According to DFT-LDA, a bilayer of GaSe-type Ga2SSe (S-Ga-Ga-Se from the bottom) on SnS2 midway between AbC AccA and AbC BaaB stacking (stacking order: bottom → top, anions: uppercase, in-plane lattices: strained to match) (remark: not checked against measurements) has an energy relative to AbC AccA stacking of 17.60 meV per unit cell, a distance from the top atomic plane of the lower layer to the bottom atomic plane of the upper layer of 3.055 angstrom and an electrostatic potential difference (vacuum above minus vacuum below) of 263.9 mV.
At the r²SCAN on HSE06 geometries level, Tc on Zn's site in wurtzite ZnO [P63mc] (charge +3, spin 1, about C3v symmetry, nucleus: O with 3 Zn at 1.97 Å and 1 Tc at 2.11 Å, 2.11 Å from the atom with the most spin) shows a ¹⁷O quadrupole coupling constant of -0.83 MHz and a net spin within the atom's Voronoi cell of 0.022 electrons.